First-principles data

LAK gives ordered PdGe₀.₅Si₀.₅ (Pmn2₁, No. 31) ((010) biaxial strain ε_∥ = -3%, ordered-cell indexing) a density of states N(E) averaged over approximately E_F ± 0.4 eV of 0.233 states/eV per atom.
GGA-PBE predicts that Ge substituting for As in Ga3AsSb2 (P3m1) (1 in 4) has a density of states N(E) averaged over approximately E_F ± 0.4 eV of 0.151 states/eV per atom.
GGA-PBEsol predicts that ReMoS₂Te₂ (Imm2, No. 44) has a density of states N(E) averaged over approximately E_F ± 0.4 eV of 0.387 states/eV per atom.
GGA-PBE gives Bi₂SnInAu₂ (R3m, No. 160) a density of states N(E) averaged over approximately E_F ± 0.4 eV of 0.421 states/eV per atom.
DFT-LDA gives substitutional P on the N site in Ti₂CN (R3̄m, No. 166) (25% P doping) a density of states N(E) averaged over approximately E_F ± 0.4 eV of 0.345 states/eV per atom.
RPBE gives TiNbSi4 (Pmma) (remark: doubtful: the average over energy may be far from the value at the Fermi level itself, and can even change the other way) a density of states N(E) averaged over approximately E_F ± 0.4 eV of 0.351 states/eV per atom.
GGA-PBE gives substitutional Ge on the In site (site 3 of 5) in ordered In₂.₅Al₀.₅NSb₂ (Pm, No. 6) (20% Ge doping) a density of states N(E) averaged over approximately E_F ± 0.4 eV of 0.297 states/eV per atom.
PBE+D3(BJ) gives WTe₂ (Pmn2₁, No. 31) a density of states N(E) averaged over approximately E_F ± 0.4 eV of 0.288 states/eV per atom.